First-principles data

| Formula | Symmetry | System | Functional | Result |
|---|---|---|---|---|
| As | Cmce | sheet, 2 layers | rev-vdW-DF2 | E$_{vac}$ − E$_{VBM}$ 4.4 eV |
| GeSiO4 | Cmmm | (010) surface, 9.2 Å film | DFT (PBE) | E$_{vac}$ − E$_{CBM}$ 5.6 eV |
| ordered Ga$_{0.5}$Al$_{0.5}$N | Pmn2$_1$, no. 31 | (100) surface, d$_{slab}$ = 9.5 Å | DFT (PBE) | calculated band gap 2.3 eV |
| Ta$_2$Co | I4/mcm, no. 140 | (101) surface, d$_{slab}$ = 5.8 Å | DFT (PBE) | average nearest-neighbour interatomic distance 2.521 Å; extent of the slab's atomic coordinates along the surface normal 4.209 Å; closest atom–atom distance 2.458 Å |